Calculations on tetragonal NiCoFe14 (#139) (+2% biaxial strain in the (001) plane) with GGA-PBEsol yield an a-axis length of 5.710 Å, a c lattice constant of 10.99 Å, a ρ_calc of 8.334 g/cm3, an average nearest-neighbor distance ⟨d_NN⟩ of 2.436 Å, a min. Ni–1NN distance of 2.457 Å and a longest Ni–X distance (X = first-shell neighbor) of 2.457 Å. With r²SCAN, we obtain for orthorhombic Ir5WTi3Ta3 (#35) an a-axis length of 4.244 Å, a lattice constant b of 12.77 Å, a c lattice constant of 6.871 Å, a ρ_calc of 16.34 g/cm3, an average nearest-neighbor distance ⟨d_NN⟩ of 2.656 Å and a min. Ta–1NN distance of 2.742 Å. Calculations on triclinic C10H10O4Te2 (#2) (at 1.5 GPa) with HSE06+D3 yield an a-axis length of 5.425 Å, a lattice constant b of 6.613 Å, a c lattice constant of 8.116 Å, a ρ_calc of 2.742 g/cm3, an average nearest-neighbor distance ⟨d_NN⟩ of 1.198 Å and a min. Te–1NN distance of 2.093 Å. With r²SCAN, we obtain for monoclinic AgRhP2O8 (#12) an a-axis length of 7.968 Å, a lattice constant b of 5.208 Å, a c lattice constant of 6.947 Å, a ρ_calc of 4.623 g/cm3, an average nearest-neighbor distance ⟨d_NN⟩ of 1.613 Å and an angle between the a and c axes of the conventional cell of 93.11 degrees. With GGA-PBEsol, we obtain for trigonal Mn2SrF6 (#162) an a-axis length of 5.517 Å, a c lattice constant of 5.145 Å, a ρ_calc of 3.813 g/cm3 and an average nearest-neighbor distance ⟨d_NN⟩ of 2.146 Å. Calculations on tetragonal WBaO4 (-1.2% uniaxial strain along [001]) with HSE yield an a-axis length of 5.679 Å, a c lattice constant of 12.56 Å, a ρ_calc of 6.315 g/cm3, an average nearest-neighbor distance ⟨d_NN⟩ of 1.942 Å, a min. O–1NN distance of 1.783 Å and a longest O–X distance (X = first-shell neighbor) of 1.783 Å. Measurements on unstrained WBaO4 (tetragonal, I41/a) find a = 5.614, c = 12.715 Å and a density of 6.35 g/cm³. Calculations on trigonal Ga2In4Te3Se3 (#156) (at 2 GPa) with HSE06+D3 yield an a-axis length of 4.036 Å, a c lattice constant of 24.69 Å, a ρ_calc of 5.809 g/cm3, an average nearest-neighbor distance ⟨d_NN⟩ of 2.633 Å, a min. In–1NN distance of 2.586 Å and a longest In–X distance (X = first-shell neighbor) of 2.766 Å. With GGA-PBEsol, we obtain for hexagonal CoGd6Te2 (#189) (-3% uniaxial strain along [0001]) an a-axis length of 8.387 Å, a c lattice constant of 3.755 Å, a ρ_calc of 9.131 g/cm3, an average nearest-neighbor distance ⟨d_NN⟩ of 2.970 Å, a min. Co–1NN distance of 2.728 Å and a longest Co–X distance (X = first-shell neighbor) of 2.728 Å. Calculations on trigonal TiHf2SSe5 (#156) with HSE06+D3 yield an a-axis length of 3.659 Å, a c lattice constant of 18.66 Å, a ρ_calc of 6.382 g/cm3, an average nearest-neighbor distance ⟨d_NN⟩ of 2.594 Å, a min. Se–1NN distance of 2.567 Å and a longest Se–X distance (X = first-shell neighbor) of 2.655 Å. Calculations on monoclinic Hf2Ga2O7 (#12) with HSE yield an a-axis length of 7.526 Å, a lattice constant b of 7.213 Å, a c lattice constant of 5.249 Å, a ρ_calc of 7.338 g/cm3, an average nearest-neighbor distance ⟨d_NN⟩ of 1.866 Å and an angle between the a and c axes of the conventional cell of 104.9 degrees. With HSE, we obtain for orthorhombic Ag2GeTe3 (#36) (-4.5% biaxial strain in the (100) plane) an a-axis length of 14.02 Å, a lattice constant b of 7.409 Å, a c lattice constant of 6.961 Å, a ρ_calc of 6.165 g/cm3, an average nearest-neighbor distance ⟨d_NN⟩ of 2.625 Å and a min. Te–1NN distance of 2.556 Å. With HSE, we obtain for tetragonal HfSiO4 (#141) (-0.5% uniaxial strain along [001]) an a-axis length of 6.570 Å, a c lattice constant of 5.917 Å, a ρ_calc of 7.038 g/cm3, an average nearest-neighbor distance ⟨d_NN⟩ of 1.702 Å, a longest Hf–X distance (X = first-shell neighbor) of 2.241 Å and a mean transverse normal strain of 0.151 %. Experiment gives unstrained HfSiO4 (tetragonal, I41/amd) a density of 7 g/cm³ (298 K). Experiment gives unstrained HfSiO4 (zircon, I41/amd) a = 6.572, c = 5.963 Å.